We ran DD-PBE0 on HSE06 geometries on a pair made of Ca at the Ga position and Sc at the Ga position in hexagonal gallium nitride (charge +1, spin 1, about Cs symmetry, nucleus: Ga with 4 N at 1.93 to 1.96 Å, 1.96 Å from the atom with the most spin, mean of 2 alike) and found that its quadrupole coupling eQVzz/h of ⁶⁹Ga is 21.3 MHz and its net spin on the atom (in its Voronoi cell) is -0.007 electrons.